Computed values

[r²SCAN on HSE06 geometries] m-zirconium oxide, Ga_Zr-F_i associate, charge -1, spin 1/2, about C1 symmetry, nucleus: Zr with 7 O at 2.09 to 2.29 Å and 1 F at 2.15 Å, 2.22 Å from the atom with the most spin (remark: this charge is never the stable one): e²qQ/h (⁹¹Zr) = -26.5 MHz, spin-up minus spin-down electron count in the atom's Voronoi cell = -0.013 electrons